Compound; Space group; Case; Functional; Remark; Isotropic ⁵⁷Fe hyperfine coupling a [MHz]; Axial ⁵⁷Fe hyperfine coupling b (A∥ = a + 2b) [MHz]
hexagonal La2O3; P-3m1; Fe on La's site, charge +1, spin 3, about Cs symmetry, nucleus: Fe with 4 O at 1.90 to 1.92 Å, part of the defect and with the most spin; r2SCAN on HSE06 geometries; "transition-metal guests' couplings missed their lab check; the orbital term is left out, and may be large"; -9.95; -0.01